Calculated properties

tetragonal Pd$_2$SBr$_2$ [#141] by r2SCAN+rVV10 → energy separation between the two highest valence bands 0.00 eV
Y4OsCl4 [C2/c] by r2SCAN+rVV10 → energy separation between the two highest valence bands 0.02 eV
monoclinic Sr$_2$Mg$_2$Sb$_3$ [#12] by r2SCAN+rVV10 → energy separation between the two highest valence bands 0.25 eV
ZnNa2B6O11 [C2/c] by r2SCAN → energy separation between the two highest valence bands 0.00 eV